First-principles data

Task: estimate the rVV10 result for w-BN (P63mc).
Answer: total energy per atom referenced to the zinc-blende (B3) structure 19.66 meV per atom

Task: estimate the LDA result for wurtzite indium monoantimonide (starting from the wurtzite structure) (remark: doubtful: it includes the strain energy of another functional's geometry).
Answer: total energy per atom referenced to the zinc-blende (B3) structure 13.60 meV per atom

Task: estimate the PBEsol+D3(BJ) result for hexagonal cadmium(II) telluride.
Answer: total energy per atom referenced to the zinc-blende (B3) structure 5.07 meV per atom

Task: estimate the r²SCAN result for 4H-zinc monosulfide (P63mc before relaxation) (remark: doubtful: it includes the strain energy of another functional's geometry).
Answer: total energy per atom referenced to the zinc-blende (B3) structure 1.29 meV per atom

Q: What does MEAM (force field) give for 6H-SiC (P63mc) (started as P63mc)?
A: The total energy per atom referenced to the zinc-blende (B3) structure is 4.27 meV per atom.

Task: estimate the r²SCAN result for wurtzite ZnSe (P63mc).
Answer: total energy per atom referenced to the zinc-blende (B3) structure 4.29 meV per atom

Q: What does r²SCAN give for boron monophosphide (P6₃/mmc, no. 194) (remark: doubtful: it includes the strain energy of another functional's geometry)?
A: The total energy per atom referenced to the zinc-blende (B3) structure is 1339 meV per atom.